First-principles data

- SmSI-type hafnium nitride chloride: the Bethe-Salpeter equation (on r2SCAN's bands) binding energy of the lowest singlet exciton by the Bethe-Salpeter equation 0.515 eV, height of the lowest singlet exciton above the lowest triplet 43.8 meV
- Ba2OBr2 (Ibam): the Bethe-Salpeter equation (on r2SCAN's bands) binding energy of the lowest singlet exciton by the Bethe-Salpeter equation 0.752 eV, height of the first bright exciton above the lowest singlet 435 meV, total oscillator strength of the first bright exciton 0.19 per nm³, best-polarised oscillator strength of the first bright exciton 0.6 per nm³, height of the lowest singlet exciton above the lowest triplet 51.4 meV
- Cs2CuInCl6 (R3m): the Bethe-Salpeter equation (on r2SCAN's bands) binding energy of the lowest singlet exciton by the Bethe-Salpeter equation 0.483 eV, height of the first bright exciton above the lowest singlet 0.000 meV, total oscillator strength of the first bright exciton 0.30 per nm³, best-polarised oscillator strength of the first bright exciton 0.5 per nm³
- Ag2InRhF8 (P-1): the Bethe-Salpeter equation (on r2SCAN's bands) binding energy of the lowest singlet exciton by the Bethe-Salpeter equation 2.437 eV, separation of the first bright exciton from the lowest singlet 1904 meV, total oscillator strength of the first bright exciton 0.07 per nm³, best-polarised oscillator strength of the first bright exciton 0.2 per nm³, height of the lowest singlet exciton above the lowest triplet 590.8 meV
- magnesium bromide (P-3m1): the Bethe-Salpeter equation (on r2SCAN's bands) binding energy of the lowest singlet exciton by the Bethe-Salpeter equation 0.399 eV, height of the first bright exciton above the lowest singlet 0.000 meV, total oscillator strength of the first bright exciton 1.18 per nm³, height of the lowest singlet exciton above the lowest triplet 110.4 meV
- LiCuS (Cmme): the Bethe-Salpeter equation (on r2SCAN's bands) binding energy of the lowest singlet exciton by the Bethe-Salpeter equation 0.244 eV, height of the first bright exciton above the lowest singlet 0.000 meV, separation of the lowest singlet from the first that isn't dark 0.000 meV, total oscillator strength of the first bright exciton 0.99 per nm³, best-polarised oscillator strength of the first bright exciton 3.0 per nm³, height of the lowest singlet exciton above the lowest triplet 29.4 meV
- niobium oxytrifluoride (Cmcm): the Bethe-Salpeter equation (on r2SCAN's bands) binding energy of the lowest singlet exciton by the Bethe-Salpeter equation 1.103 eV, height of the first bright exciton above the lowest singlet 0.000 meV, total oscillator strength of the first bright exciton 2.09 per nm³, best-polarised oscillator strength of the first bright exciton 6.3 per nm³, height of the lowest singlet exciton above the lowest triplet 99.1 meV
- Ba2NF (R-3m): the Bethe-Salpeter equation (on r2SCAN's bands) binding energy of the lowest singlet exciton by the Bethe-Salpeter equation 0.329 eV, height of the first bright exciton above the lowest singlet 191 meV, separation of the lowest singlet from the first that isn't dark 0.000 meV, total oscillator strength of the first bright exciton 0.50 per nm³, best-polarised oscillator strength of the first bright exciton 0.8 per nm³, height of the lowest singlet exciton above the lowest triplet 48.8 meV
- elpasolite Cs2KAlF6: the Bethe-Salpeter equation (on r2SCAN's bands) binding energy of the lowest singlet exciton by the Bethe-Salpeter equation 1.412 eV, height of the first bright exciton above the lowest singlet 251 meV, total oscillator strength of the first bright exciton 16.92 per nm³, best-polarised oscillator strength of the first bright exciton 16.9 per nm³, height of the lowest singlet exciton above the lowest triplet 239.2 meV
- K2NiS2 (Cmc21): the Bethe-Salpeter equation (on r2SCAN's bands) binding energy of the lowest singlet exciton by the Bethe-Salpeter equation 0.897 eV, separation of the lowest singlet from the first that isn't dark 660 meV, height of the lowest singlet exciton above the lowest triplet 670.2 meV
- RbCaSb (P4/nmm), gap: HSE06: the Bethe-Salpeter equation (on r2SCAN's bands) binding energy of the lowest singlet exciton by the Bethe-Salpeter equation 0.439 eV, height of the first bright exciton above the lowest singlet 143 meV, separation of the lowest singlet from the first that isn't dark 143 meV, total oscillator strength of the first bright exciton 0.39 per nm³, best-polarised oscillator strength of the first bright exciton 1.2 per nm³, height of the lowest singlet exciton above the lowest triplet 80.7 meV
- Li2CeBr6 (P-31m): the Bethe-Salpeter equation (on r2SCAN's bands) binding energy of the lowest singlet exciton by the Bethe-Salpeter equation 1.281 eV, height of the first bright exciton above the lowest singlet 256 meV, total oscillator strength of the first bright exciton 0.27 per nm³, height of the lowest singlet exciton above the lowest triplet 45.4 meV
- K2PdH4 (I4/mmm): the Bethe-Salpeter equation (on r2SCAN's bands) binding energy of the lowest singlet exciton by the Bethe-Salpeter equation 1.596 eV, height of the first bright exciton above the lowest singlet 422 meV, total oscillator strength of the first bright exciton 1.91 per nm³, best-polarised oscillator strength of the first bright exciton 5.7 per nm³, height of the lowest singlet exciton above the lowest triplet 479.1 meV
- Hg2(OH)Cl (Cm): the Bethe-Salpeter equation (on r2SCAN's bands) binding energy of the lowest singlet exciton by the Bethe-Salpeter equation 0.317 eV, height of the first bright exciton above the lowest singlet 0.000 meV, total oscillator strength of the first bright exciton 2.07 per nm³, height of the lowest singlet exciton above the lowest triplet 188.6 meV
- bismuth arsenate (I41/a): the Bethe-Salpeter equation (on r2SCAN's bands) binding energy of the lowest singlet exciton by the Bethe-Salpeter equation 0.284 eV, height of the first bright exciton above the lowest singlet 45 meV, total oscillator strength of the first bright exciton 1.75 per nm³, best-polarised oscillator strength of the first bright exciton 5.2 per nm³
- β-antimony tetroxide (C2/c): the Bethe-Salpeter equation (on r2SCAN's bands) binding energy of the lowest singlet exciton by the Bethe-Salpeter equation 0.332 eV, height of the first bright exciton above the lowest singlet 318 meV, height of the lowest singlet exciton above the lowest triplet 56.1 meV
- Cs3H(SH)2 (P4/mmm): the Bethe-Salpeter equation (on r2SCAN's bands) binding energy of the lowest singlet exciton by the Bethe-Salpeter equation 0.841 eV, height of the first bright exciton above the lowest singlet 202 meV, separation of the lowest singlet from the first that isn't dark 202 meV, height of the lowest singlet exciton above the lowest triplet 430.9 meV
- delafossite AgScO2 (R-3m): the Bethe-Salpeter equation (on r2SCAN's bands) binding energy of the lowest singlet exciton by the Bethe-Salpeter equation 0.332 eV, height of the first bright exciton above the lowest singlet 0.000 meV, total oscillator strength of the first bright exciton 9.86 per nm³, best-polarised oscillator strength of the first bright exciton 14.8 per nm³, height of the lowest singlet exciton above the lowest triplet 77.7 meV
- TlInSiF6 (P3m1): the Bethe-Salpeter equation (on r2SCAN's bands) binding energy of the lowest singlet exciton by the Bethe-Salpeter equation 0.939 eV, height of the first bright exciton above the lowest singlet 0.000 meV, separation of the lowest singlet from the first that isn't dark 0.000 meV, total oscillator strength of the first bright exciton 3.18 per nm³, best-polarised oscillator strength of the first bright exciton 9.5 per nm³, height of the lowest singlet exciton above the lowest triplet 1531.3 meV
- K2O (Pnma): the Bethe-Salpeter equation (on r2SCAN's bands) binding energy of the lowest singlet exciton by the Bethe-Salpeter equation 0.587 eV, height of the first bright exciton above the lowest singlet 207 meV, total oscillator strength of the first bright exciton 0.94 per nm³, best-polarised oscillator strength of the first bright exciton 2.8 per nm³
- SiB3N3H4 (Cm): the Bethe-Salpeter equation (on r2SCAN's bands) binding energy of the lowest singlet exciton by the Bethe-Salpeter equation 1.170 eV, height of the first bright exciton above the lowest singlet 0.000 meV, separation of the lowest singlet from the first that isn't dark 0.000 meV, total oscillator strength of the first bright exciton 5.72 per nm³, best-polarised oscillator strength of the first bright exciton 17.1 per nm³, height of the lowest singlet exciton above the lowest triplet 107.9 meV
- Cs2H(SH) (P4mm): the Bethe-Salpeter equation (on r2SCAN's bands) binding energy of the lowest singlet exciton by the Bethe-Salpeter equation 0.700 eV, height of the first bright exciton above the lowest singlet 15 meV, separation of the lowest singlet from the first that isn't dark 0.000 meV, total oscillator strength of the first bright exciton 3.60 per nm³, best-polarised oscillator strength of the first bright exciton 10.8 per nm³, height of the lowest singlet exciton above the lowest triplet 515.6 meV
- CsSc(SO4)2 (P-3m1): the Bethe-Salpeter equation (on r2SCAN's bands) binding energy of the lowest singlet exciton by the Bethe-Salpeter equation 1.606 eV, height of the first bright exciton above the lowest singlet 332 meV, total oscillator strength of the first bright exciton 0.80 per nm³, height of the lowest singlet exciton above the lowest triplet 37.8 meV
- potassium tribromide (Pnnm): the Bethe-Salpeter equation (on r2SCAN's bands) binding energy of the lowest singlet exciton by the Bethe-Salpeter equation 2.022 eV, height of the lowest singlet exciton above the lowest triplet 530.8 meV
- Zn6SiO8 (P-42m): the Bethe-Salpeter equation (on r2SCAN's bands) binding energy of the lowest singlet exciton by the Bethe-Salpeter equation 0.344 eV, height of the first bright exciton above the lowest singlet 0.000 meV
- GaONCl4 (P1): the Bethe-Salpeter equation (on r2SCAN's bands) binding energy of the lowest singlet exciton by the Bethe-Salpeter equation 1.340 eV, height of the first bright exciton above the lowest singlet 537 meV, total oscillator strength of the first bright exciton 0.16 per nm³, best-polarised oscillator strength of the first bright exciton 0.5 per nm³, splitting between the lowest singlet and triplet excitons 340.7 meV
- Rb2AgScF6 (Fm-3m): the Bethe-Salpeter equation (on r2SCAN's bands) binding energy of the lowest singlet exciton by the Bethe-Salpeter equation 2.803 eV, separation of the first bright exciton from the lowest singlet 2183 meV, total oscillator strength of the first bright exciton 0.25 per nm³, best-polarised oscillator strength of the first bright exciton 0.2 per nm³, height of the lowest singlet exciton above the lowest triplet 497.9 meV
- Cs3CdH5 (I4/mcm): the Bethe-Salpeter equation (on r2SCAN's bands) binding energy of the lowest singlet exciton by the Bethe-Salpeter equation 0.457 eV
- cesium tin bromide (Cmc21): the Bethe-Salpeter equation (on r2SCAN's bands) binding energy of the lowest singlet exciton by the Bethe-Salpeter equation 0.820 eV, height of the first bright exciton above the lowest singlet 117 meV, total oscillator strength of the first bright exciton 0.45 per nm³, height of the lowest singlet exciton above the lowest triplet 621.0 meV
- In2(NO2)Cl5 (Amm2): the Bethe-Salpeter equation (on r2SCAN's bands) binding energy of the lowest singlet exciton by the Bethe-Salpeter equation 3.086 eV, separation of the first bright exciton from the lowest singlet 2345 meV, total oscillator strength of the first bright exciton 0.55 per nm³, best-polarised oscillator strength of the first bright exciton 1.6 per nm³, height of the lowest singlet exciton above the lowest triplet 1171.0 meV
- LiMg3GaO5 (Cm): the Bethe-Salpeter equation (on r2SCAN's bands) binding energy of the lowest singlet exciton by the Bethe-Salpeter equation 0.497 eV, height of the first bright exciton above the lowest singlet 0.000 meV
- BaGa2As2O7 (R-3), gap: G0W0: the Bethe-Salpeter equation (on r2SCAN's bands) binding energy of the lowest singlet exciton by the Bethe-Salpeter equation 1.338 eV, height of the first bright exciton above the lowest singlet 0.000 meV, separation of the lowest singlet from the first that isn't dark 0.000 meV, total oscillator strength of the first bright exciton 4.60 per nm³, best-polarised oscillator strength of the first bright exciton 6.9 per nm³, height of the lowest singlet exciton above the lowest triplet 829.5 meV